Sr2PtAuP2 in P-6m2 was studied in DFT (r2SCAN), where its electric field gradient Vzz at Sr equals -2.28 ×10²¹ V/m², its Sr-site field-gradient asymmetry parameter equals 0.00, its size of the Sr NMR quadrupolar coupling CQ equals 16.8 MHz and its position of the highest-frequency peak in the strontium NQR spectrum equals 2.81 MHz.
Within DFT (r2SCAN), ScAl3C3 in P63/mmc is found to have an electric field gradient Vzz at Sc of -0.157 ×10²¹ V/m², a Sc-site field-gradient asymmetry parameter of 0.00, a size of the Sc NMR quadrupolar coupling CQ of 0.837 MHz and a position of the highest-frequency peak in the scandium NQR spectrum of 0.179 MHz.
Within DFT (r2SCAN), tetragonal CaNi4Ga8 in I4/mmm, tetragonal is found to have an electric field gradient Vzz at Ca of 1.47 ×10²¹ V/m², a Ca-site field-gradient asymmetry parameter of 0.00, a size of the Ca NMR quadrupolar coupling CQ of 1.45 MHz, a position of the highest-frequency peak in the calcium NQR spectrum of 0.310 MHz, an electric field gradient Vzz at Ni of -2.68 ×10²¹ V/m² and a Ni-site field-gradient asymmetry parameter of 0.23.
monoclinic Ba3ZnSn3 in C2/m, monoclinic was studied in DFT (r2SCAN), where its electric field gradient Vzz at Zn equals -2.07 ×10²¹ V/m², its Zn-site field-gradient asymmetry parameter equals 0.55, its size of the Zn NMR quadrupolar coupling CQ equals 6.11 MHz and its position of the highest-frequency peak in the zinc NQR spectrum equals 1.74 MHz.